First-principles data

1. NbLiB4 (No. 191): r2SCAN density 4.26 g/cc, decomposition energy (negative if stable) 36 meV/atom, cohesive energy 5.98 eV/atom, DOS(E_F) 0.10 per eV per atom
2. BaYbFe6Pt2Sb24 (R-3), temperature: 300, mass of: Yb, mass: 40.0: Boltzmann equation in r2SCAN, with Yb's mass set to 40 orientation-averaged phonon thermal conductivity at room temperature from the Boltzmann transport equation using r²SCAN and a modified mass for one element 1.22 W/m·K, r2SCAN Boltzmann-transport lattice thermal conductivity κ_l along the best-conducting direction at room temperature after mass substitution on one element 1.30 W/m·K, lowest directional κ_L at room temperature (r2SCAN, phonon BTE, mass of one element altered) 1.18 W/m·K, κ_lat anisotropy ratio (max/min) at room temperature from the r2SCAN phonon BTE with mass substitution on a single element 1.10, mean phonon thermal conductivity of the isotopically pure crystal at room temperature from the Boltzmann transport equation in r2SCAN, with the mass of one element altered 1.23 W/m·K, average phonon linewidth-to-frequency ratio at room temperature from the r2SCAN Boltzmann transport equation with the mass of one element modified 2.18 %
3. PtCo8 (No. 139), (211)-oriented surface: r2SCAN work function 4.60 eV
4. V3GaB8 (P-6m2): r2SCAN enthalpy of formation -0.50 eV/atom
5. Be6SiO8 (No. 31): r2SCAN bulk modulus K 183 GPa
6. BS (R3m), carriers: electrons, per-atom: 0.05: r2SCAN r2SCAN-calculated critical temperature for superconductivity at an electron doping level of 0.05 per atom 25.8 K, anisotropic T_c at a doping of 0.05 electrons per atom (r2SCAN) 26.4 K, EPC constant λ at an n-type doping level of 0.05 electrons/atom (r2SCAN) 0.90, r2SCAN logarithmically averaged phonon energy ħω_log with 0.05 added electrons per atom 36.3 meV
7. Mo2Lu2O7 (No. 88), temperature: 300: Boltzmann equation in r2SCAN+U mean fractional phonon linewidth ⟨Γ/ω⟩ at room temperature from r²SCAN+U 22.6 %
8. half-Heusler SnPtTi (No. 216): r2SCAN density 10.13 g/cc, decomposition energy (negative if stable) -257 meV/atom, cohesive energy 5.45 eV/atom
9. V2Hg3O6 (No. 2): r2SCAN mean atomic volume 15.7 Å3/atom
10. BaFe3PtSb12 (R-3), (10-11) surface, no spin: r2SCAN (remark: may be polar) specific surface energy 0.99 J m⁻²
11. CsSn2Br5 (I4/mcm): r2SCAN+rVV10 enthalpy of formation -1.18 eV/atom
12. NiGe5As4 (No. 82): HSE06 mean atomic volume 21.9 Å3/atom
13. YHfONS (P3m1), (11-20) surface: r2SCAN (remark: perhaps lowered by a distortion) specific surface energy 1.19 J m⁻²
14. CuAsTeSe (No. 62), temperature: 300: Boltzmann equation in r2SCAN+rVV10 directionally averaged lattice thermal conductivity κ_L at room temperature from the r2SCAN phonon BTE 1.96 W/m·K, minimum principal component of κ_ph(300 K) from the BTE at the r²SCAN level 0.84 W/m·K, κ_L anisotropy (max/min) at room temperature from the r²SCAN phonon BTE 3.27, mean phonon Γ/ω at room temperature (r2SCAN BTE) 3.05 %, off-diagonal fraction κ_OD/κ_L at room temperature (BTE, r2SCAN) 5.57 %
15. BiZnAlS4 (P4/nnc), (112) surface: r2SCAN+rVV10 specific surface energy 0.46 J m⁻²
16. Al5Ag (No. 166): revTPSS density 4.16 g/cc, DOS(E_F) 0.31 per eV per atom
17. Li2Sr8O17 (No. 139): HSE06, on the structure from r2SCAN HSE06 electronic dielectric constant 2.99
18. Ba2La2Nd2Mg3HfTa2O18 (P-3): r2SCAN (remark: 4f moments left out) magnetic moment 0.00 μB per atom
19. BiBa3N (No. 194): r2SCAN enthalpy of formation -1.04 eV/atom
20. TaTiO4 (No. 113): r2SCAN+U bulk modulus K 226 GPa
21. Rb2GeBr6 (No. 225), (211)-oriented surface: r2SCAN+rVV10 specific surface energy 0.22 J m⁻²
22. Ga5ScLa2O12 (No. 5): HSE06 calculated minimum vertical gap between the valence and conduction bands 5.21 eV, density 5.66 g/cc
23. HBO2 (No. 4): r2SCAN largest squared coupling factor of the longitudinal thickness mode 7.4 %, maximum longitudinal piezoelectric strain coefficient 6.0 pC/N, maximum longitudinal piezoelectric stress coefficient 0.91 C/m², maximum effective transverse piezoelectric coefficient e31,f 0.84 C/m², highest longitudinal piezoelectric g constant 86.6 mV m/N, maximum energy harvesting figure of merit e31,f²/ε 13.0 GPa
24. Sn3Ag4 (No. 166): PBEsol modulus of rigidity (G) 20 GPa, elastic modulus 56 GPa